Calculated properties

Q: What does r2SCAN give for LaCuIn6 [P4/mmm]?
A: The reflectance dip wavelength is 670 nm and the reflectance R(λ_dip) is 62 %.

Q: What does r2SCAN give for Ti3TaGa2N2 [P3m1]?
A: The V/N is 13.1 Å3/atom.

Task: estimate the r2SCAN result for Ba2ThIrO6 [Fm-3m].
Answer: small-sphere absorption in water over the 400–700 nm range 2.3 μm²/μm³ and small-sphere absorption in water over the 700–1350 nm range 0.66 μm²/μm³

Task: estimate the r2SCAN result for ScPt2Ga [Cmcm].
Answer: Im ε_inter at ħω = 0.5 eV 31, Im ε_inter at ħω = 0.75 eV 31, Im ε_inter at ħω = 1 eV 18, Im ε_inter at ħω = 1.25 eV 20, Im ε_inter at ħω = 1.5 eV 25 and Im ε_inter at ħω = 2 eV 19

Q: What does r2SCAN give for Ba3ScAl2O8 [C2/m, no. 12]?
A: The C46 is -6.2 GPa.

Q: What does r2SCAN+rVV10 give for K3NaTl2Br6 [C2/m, no. 12]?
A: The density of states effective mass for electrons is 0.63 m0, the CB effective density of states at room temperature is 1.2e+19 per cm³, the energy separation to the next conduction band is 1.03 eV, the effective mass (holes) is 3.5 m0, the hole DOS effective mass is 7.1 m0 and the effective density of states at the valence band edge at room temperature is 4.8e+20 per cm³.

Q: What does r2SCAN+rVV10 give for RbLiPbS2 [C2/m, no. 12]?
A: The conduction-band effective mass is 0.39 m0.

Q: What does r2SCAN give for SrYPd10 [Pmmm, no. 47]?
A: The electronic DOS at the Fermi energy is 0.95 per eV per atom.

Q: What does r2SCAN+rVV10 give for Y8ZnP3Te4 [R-3m, no. 166]?
A: The CIELAB lightness is 58, the color coordinate a* is -2, the b* is -8 and the C*_ab is 8.

Task: estimate the r2SCAN result for K(HF)2(AsF6) [C2/m, no. 12].
Answer: zz component of the K electric-field-gradient tensor in its principal axis system -1.66 ×10²¹ V/m², asymmetry parameter of the electric field gradient at K 0.62, absolute value of the nuclear quadrupole coupling constant of potassium 2.42 MHz, highest nuclear quadrupole resonance frequency of potassium 1.29 MHz, zz component of the As electric-field-gradient tensor in its principal axis system 1.69 ×10²¹ V/m² and asymmetry parameter of the electric field gradient at As 0.83

Q: What does r2SCAN give for Ca2Au2In3Al [Cm, no. 8]?
A: The C46 is -0.2 GPa.

Q: What does r2SCAN+rVV10 give for C8H20N2O4 [P-1, no. 2]?
A: The energy above hull (E_hull) is 68 meV per atom, the atomisation energy per atom is 4.26 eV atom⁻¹ and the crystal density is 1.28 g/cm³.

Q: What does r2SCAN give for Mg5AgZn4 [P4/mmm, no. 123]?
A: The reflectance dip wavelength is 520 nm and the reflectance R(λ_dip) is 79 %.

Q: What does r2SCAN give for SrMnCuAs2 [I-4m2, no. 119]?
A: The V/N is 20.6 Å3/atom.

Q: What does r2SCAN give for ZrMnNiSi2 [I-4m2, no. 119]?
A: The zz component of the Zr electric-field-gradient tensor in its principal axis system is 0.44 ×10²¹ V/m², the asymmetry parameter of the electric field gradient at Zr is 0.95, the absolute value of the nuclear quadrupole coupling constant of zirconium is 1.88 MHz, the highest nuclear quadrupole resonance frequency of zirconium is 0.500 MHz, the zz component of the Mn electric-field-gradient tensor in its principal axis system is -2.45 ×10²¹ V/m² and the asymmetry parameter of the electric field gradient at Mn is 0.79.

Q: What does r2SCAN+rVV10 give for Rb3Cd2Br3Cl4 [Immm, no. 71]?
A: The E_f is -1.72 eV atom⁻¹.